Calculations on NbOBr3 (No. 113) with r2SCAN+rVV10 (remark: without LO-TO splitting) yield a highest phonon wavenumber at q = 0 (without LO–TO splitting) of 619 cm⁻¹. With r2SCAN+rVV10, we obtain for AgSbS (No. 62) (remark: without LO-TO splitting) a highest phonon wavenumber at q = 0 (without LO–TO splitting) of 350 cm⁻¹.